DFT results

Task: estimate the r2SCAN-D4//ωB97X-D3(BJ) result for the gas-phase dissociative ionization e⁻ + 1,2,4,5-C6H2F4 → C6HF4 (SMILES Fc1[c]c(F)c(F)cc1F) + H⁺ + 2 e⁻ (parent molecule: 1,2,4,5-tetrafluorobenzene).
Answer: 0 K thermochemical limit for the reaction 18.42 eV

Task: estimate the scalar-relativistic r2SCAN result for a two-atom system of uncharged N and Ne in free space (lowest electronic state found, the interaction energy over the bare nuclei's repulsion) (remark: not checked against measurements).
Answer: screening function at an interatomic distance of 0.7 Å 0.0426, screening function at an interatomic distance of 0.8 Å 0.0287, screening function at an interatomic distance of 0.9 Å 0.0200, screening function at an interatomic distance of 1 Å 0.0146, screening function at an interatomic distance of 1.1 Å 0.0111 and screening function at an interatomic distance of 1.2 Å 0.00896

Task: estimate the ωB97M-V/SMD//B3LYP-D4 result for the aqueous cleavage of the Si-H bond of Si-H on the dimer of a nine-atom cage cut from Si(100) and capped with H (a cluster model of silicon) by HF (3 further explicit waters, etchant at 1 mol/L, direct path with no adduct) (remark: this method missed its lab check).
Answer: Gibbs energy of activation at 25 °C taken as the largest increase from the reactants or any preceding minimum 122.2 kJ mol⁻¹, base-10 logarithm of the per-bond Eyring rate in s⁻¹ at 25 °C and an etchant concentration of 1 mol L⁻¹ -8.6 and log10 k_Eyring (second order, per bond, k in L mol⁻¹ s⁻¹, dilute limit, 25 °C) -8.6

Q: What does rev-vdW-DF2//r2SCAN+rVV10 give for the reaction O-[C3H9Si]* + Ru(EtCp)2 → O-Ru(EtCp)* + [C3H9Si]EtCp (Ru(EtCp)2 = bis(ethylcyclopentadienyl)ruthenium) at a full inhibitor layer of (diethylamino)trimethylsilane (bound by SiMe3(NEt2) + H* → SiC3H9* + C4H11N; 2.8 per nm²), less one molecule per cell, on a-SiO2 with a surface OH coverage of 4.1 per nm² (1.45 nm² cell) (remark: not checked against measurements; a higher saddle may lie on the way; from a constrained structure, not a true saddle; one patch of a glass that a learned potential made; the slab has a lower form)?
A: The E_TS − E(separated reactants) is 3.20 eV and the transition-state energy relative to the adsorbed state is 3.95 eV.

Task: estimate the r2SCAN ΔSCF result for the metal atom (of those within 4 Å) whose 1s level changes most at interstitial H (charge +1) in amorphous In-Ga-Zn-O (In:Ga:Zn = 1:4:1) (remark: not checked against measurements; a learned potential made the glass; without the cell's charged background, about 0.2 eV higher per unit of positive charge; some sites include a lasting rearrangement of the glass).
Answer: ΔE_B(Ga 2p) relative to the Ga average in the defect-free film (mean of 7 sites where the atom is Ga) 0.22 eV, lowest shift in Ga 2p core-electron binding energy (ΔCEBE) among 7 gallium sites, measured from the gallium mean in the defect-free film -0.08 eV and highest Ga 2p core-level shift among 7 Ga sites, relative to the mean Ga 2p binding energy of the defect-free film 0.45 eV

Q: What does r2SCAN + T-matrix and Boltzmann transport give for a Sb-for-Ga substitution (Sb_Ga) in zinc-blende AsGa (neutral, 1e20 defects/cm³) (remark: this method missed its lab check; rough, as its electronic state depends on the k-points)?
A: The thermal conductivity (lattice part, 200 K) is 20.4 W m-1 K-1, the thermal conductivity (lattice part, 400 K) is 12.9 W m-1 K-1 and the thermal conductivity (lattice part, 600 K) is 9.39 W m-1 K-1.

Q: What does r2SCAN+rVV10 give for (Ca, Si) co-doped layered hexagonal GaN with 8.33% Ca and 8.33% Si on the cation sites, layers held flat (stress-free, one quasi-random Ga40Ca4Si4N48 cell)?
A: The mean Bader charge on Ga atoms is 1.69 e, the mean Bader charge on Ca atoms is 1.42 e, the mean Bader charge on Si atoms is 3.11 e and the mean Bader charge on N atoms is -1.78 e.

Q: What does TASK on r2SCAN geometries give for GaAs (F-43m) with Se on 1.56% of the As sites (3.4×10²⁰ cm⁻³) (periodic array of neutral dopants, at the undoped r2SCAN lattice, no spin-orbit coupling) (remark: not checked against measurements)?
A: The shift of the valence band maximum on doping, referenced to the host atomic cores is -0.034 eV, the band-unfolding weight of the VBM state is 99 %, the proportion of the VBM wavefunction residing on Se is 0.6 %, the CBM energy of the doped crystal relative to the pristine CBM, after alignment at the host cores is -0.070 eV, the Bloch character retained by the conduction band edge is 93 % and the CBM weight on Se is 1.7 %.

Q: What does r2SCAN-D4//ωB97X-D3(BJ) give for gaseous SiCl3(OMe) (name: trichloro(methoxy)silane) (remark: not checked against measurements)?
A: The vertical ionization energy is 10.65 eV, the AIE is 10.24 eV, the adiabatic electron affinity EA_ad is 0.51 eV and the first VDE of the corresponding monoanion is 2.59 eV.

Task: estimate the r2SCAN ΔSCF on r2SCAN+rVV10 geometries result for a C atom (bonded to 2 H and 2 C; one of 2 alike) of intact adsorbed BuOH on bare Mo(110) (coverage 0.89 per nm²) (remark: not checked against measurements).
Answer: core-level C 1s binding-energy shift (relative to C bonded to 2 H and 2 C in gaseous BuOH, 1.52 and 1.52 Å from its heavy neighbours, after adding the adsorbate-free surface's work function) -0.58 eV, initial-state part of the C 1s shift (relative to C bonded to 2 H and 2 C in gaseous BuOH, 1.52 and 1.52 Å from its heavy neighbours, after adding the adsorbate-free surface's work function) 1.50 eV and final-state (screening) part of the C 1s shift (relative to C bonded to 2 H and 2 C in gaseous BuOH, 1.52 and 1.52 Å from its heavy neighbours, after adding the adsorbate-free surface's work function) -2.08 eV

Task: estimate the HSE06-D3(BJ)//r2SCAN+rVV10 result for the reaction OH* + triazole → C2H2N3* + H2O (triazole = 1,2,4-triazole) on a-Al2O3 with a surface OH coverage of 7.2 per nm² (1.11 nm² cell) (remark: r2SCAN+rVV10 missed its lab check on barriers; a lower path may exist; one patch of a glass that a learned potential made; other bonds change too; the slab has a lower form).
Answer: E_TS − E(separated reactants) -0.53 eV

Task: estimate the scalar-relativistic r2SCAN result for a two-atom system of uncharged Ca and Ru in free space (lowest electronic state found, spin-unrestricted).
Answer: 2M_S at R = 2 Å 2

Q: What does PBE0-D3(BJ) give for gaseous Si2Cl6?
A: The Si-Cl interatomic distance is 2.03 Å and the Si-Si distance is 2.33 Å.

Q: What does r2SCAN+rVV10 give for the 180° domain wall on (010) in polar orthorhombic (Pca21) HfO2 (with the tetragonal pattern kept and the polar layers in register, at +1% biaxial strain across the polar axis) (remark: not checked against measurements)?
A: The calculated band gap (of a single domain, on the supercell's k-mesh) is 4.97 eV, the calculated band gap (with the walls, on the supercell's k-mesh) is 4.77 eV, the VBM position relative to the single-domain VBM is 0.22 eV and the ΔE_c relative to a single domain is 0.02 eV.

Task: estimate the ωB97M-V/SMD//B3LYP-D4 result for the aqueous reaction HF + Si(OH)2(OSiH3)(CH2CH2CH2NH2) → SiF(OH)2(CH2CH2CH2NH2) + SiH3(OH) (undissociated molecules at 1 mol/L in pure water, no explicit solvent) (remark: checked against only a few measurements; the continuum hydrates HF too weakly).
Answer: reaction free energy at 25 °C -26.1 kJ mol⁻¹ and ΔE_rxn (electronic) -25.4 kJ mol⁻¹

Q: What does CCSD(T)//ωB97X-D3(BJ) give for the gas-phase conversion of ZrCl4 to ZrCl3I via protonolysis by HI with release of HCl (remark: the same calculation in ωB97M-V missed its lab check on transition metals' reaction enthalpies)?
A: The ΔH_rxn at 298 K is 9.2 kJ mol⁻¹.